{"compound": "wurtzite GaN", "system": "B(Ga)–In(Ga) complex, charge +1, spin 1/2, about C1 symmetry, nucleus: Ga with 4 N at 1.91 to 1.93 Å, 1.93 Å from the atom with the most spin", "method": "PBEsol on HSE06 geometries", "remark": "the isotropic part lacks core polarization", "isotropic hf interaction constant a of ⁶⁹Ga [MHz]": -76.8, "anisotropic part (A∥ − a_iso)/2 of the ⁶⁹Ga hyperfine interaction [MHz]": -1.59}
{"compound": "β-Ga₂O₃", "system": "Rh(Ga) center, charge +1, spin 1/2, on the Ga site with 6 O at a mean 2.00 Å, about Cs symmetry, nucleus: Ga with 4 O at 1.82 to 1.88 Å, 3.36 Å from the atom with the most spin, mean of 2 alike", "method": "PBEsol on HSE06 geometries", "remark": "the isotropic part lacks core polarization", "isotropic hf interaction constant a of ⁶⁹Ga [MHz]": -19.2, "anisotropic part (A∥ − a_iso)/2 of the ⁶⁹Ga hyperfine interaction [MHz]": -0.62}